{"formula": "HfAu₅", "sg": "#65", "xc": "r2SCAN", "real relative permittivity (n² − k²) at 633 nm": -0.86, "absorptive part ε2 of the complex permittivity for 633 nm light": 13}